1. amorphous InGaZnO4, O atom (bonded to 1 In, 1 Ga and 1 Zn at 1.84 to 2.13 Å), defect-free, quenched sample 8: LAK on r2SCAN geometries (remark: such values missed their lab check; a learned potential made the glass; the sign means little, as η is near 1) ¹⁷O quadrupole coupling constant (C_Q) 3.31 MHz